Simulation summary

According to HSE06 hybrid DFT, P on Si's site next to P on Si's site in alpha-quartz SiO2 (P3221) (charge +1, spin 1/2, about C1 symmetry, nucleus: O with 1 P at 1.56 Å and 1 Si at 1.65 Å, 1.56 Å from the atom with the most spin) (remark: this charge is never the stable one) has a ¹⁷O HFC principal value Aii (lowest in magnitude) of -20.6 MHz, a ¹⁷O principal hyperfine coupling constant (middle by magnitude) of -21.2 MHz, a largest-magnitude principal value of the ¹⁷O hyperfine tensor of -43.9 MHz and a core-polarization contribution to the ¹⁷O isotropic hyperfine coupling constant of 5.31 MHz.
According to HSE06 hybrid DFT, Oᵢ in corundum (Al₂O₃) (charge +1, spin 1/2, about C1 symmetry, nucleus: O with 4 Al at 1.87 to 1.99 Å, 2.34 Å from the atom with the most spin) has a ¹⁷O HFC principal value Aii (lowest in magnitude) of -0.11 MHz, a ¹⁷O principal hyperfine coupling constant (middle by magnitude) of -0.17 MHz, a largest-magnitude principal value of the ¹⁷O hyperfine tensor of -20.8 MHz and a core-polarization contribution to the ¹⁷O isotropic hyperfine coupling constant of 5.37 MHz.
According to HSE06 hybrid DFT, the Fᵢ–F_O complex in monoclinic HfO₂ (charge +1, spin 1/2, on the O site with 3 Hf at a mean 2.08 Å, about C1 symmetry, nucleus: O with 3 Hf at 2.07 to 2.16 Å and 1 O at 2.22 Å, 2.22 Å from the atom with the most spin) (remark: a lower, rearranged state exists) has a ¹⁷O HFC principal value Aii (lowest in magnitude) of -19.9 MHz, a ¹⁷O principal hyperfine coupling constant (middle by magnitude) of -20.9 MHz, a largest-magnitude principal value of the ¹⁷O hyperfine tensor of -128 MHz and a core-polarization contribution to the ¹⁷O isotropic hyperfine coupling constant of 30.5 MHz.
According to HSE06 hybrid DFT, Hᵢ in rutile TiO₂ (#136) (charge 0, spin 1/2, about C1 symmetry, nucleus: O with 3 Ti at 1.89 to 2.05 Å, 2.05 Å from the atom with the most spin) has a ¹⁷O HFC principal value Aii (lowest in magnitude) of 0.10 MHz, a ¹⁷O principal hyperfine coupling constant (middle by magnitude) of 4.92 MHz, a largest-magnitude principal value of the ¹⁷O hyperfine tensor of 5.83 MHz and a core-polarization contribution to the ¹⁷O isotropic hyperfine coupling constant of -0.12 MHz.